r2SCAN+rVV10 run on polar tetragonal (P4mm) PbZr0.5Ti0.5O3(001) slab between the (001) faces of two short-circuited gold electrodes, 16 cation planes thick, ending in (Zr,Ti)O2 below and PbO above, ordered alloy, fcc Au strained to fit the film, abrupt single-domain model, polarized away from the top interface (remark: not checked against measurements) finished: out-of-plane zero-field polarization of the structure at the film center = 69.9 μC/cm2, perpendicular strain ε⊥ at the centre of the film, measured from bulk with the same in-plane lattice = -1.4 %, bulk value of the average out-of-plane cation–anion polar shift = 0.42 Å
r2SCAN+rVV10 run on a shorted capacitor of tetragonal (P4mm) PbZr0.5Ti0.5O3 (001) between TiC(001) electrodes, 17 cation planes thick, ending in (Zr,Ti)O2, ordered alloy, rock-salt TiC strained to fit the film, abrupt single-domain model (remark: not checked against measurements; the electrode is strained by up to 7.7%; carriers spilled into the film in r2SCAN+rVV10, so barriers and fields reflect a pinned band edge, not the interface) finished: out-of-plane zero-field polarization of the structure at the film center = 75.9 μC/cm2, electric displacement field (D) at the film midplane = 73.9 μC/cm2